First-principles data

Calculations on Ni2CoTe2 (C2) with DFT (r2SCAN) yield a largest atomic magnetic moment of 1.54 Bohr magnetons, a μ0M of 0.00 T, an absolute spin polarisation at the Fermi level of 0.0 % and an energy by which FM order is favored over the best competing order of -69 meV per magnetic atom.
With DFT (PBE), we obtain for TiMnIr2 (Fm-3m) a crystal density of 13.82 g/cm^3, a formation energy ΔEcp relative to the most competing phases of 46 meV atom⁻¹, a cohesive energy (E_coh) of 6.51 eV atom⁻¹ and a N(EF) of 0.14 per eV per atom.
Calculations on EuSi(PO4)2 (P-3) with hybrid DFT (HSE06) yield a V/N of 12 A^3/atom.
Calculations on CsTaTe3 (P63/mmc) with r2SCAN+rVV10 yield a formation energy of -0.7 eV atom⁻¹.
With GW (G0W0@HSE06), we obtain for Rb2OsO2Br4 (I4/mmm) a theoretical band-gap energy of 4.3 eV.
With DFT (PBE), we obtain for Ce3PbP (Pm-3m) a formation energy of -0.6 eV atom⁻¹.
Calculations on NiMn2GeO6 (R-3) with r2SCAN+rVV10 yield a formation energy of -1.9 eV atom⁻¹.
With DFT (r2SCAN), we obtain for Rb2KYF6 (R3) a V/N of 21 A^3/atom.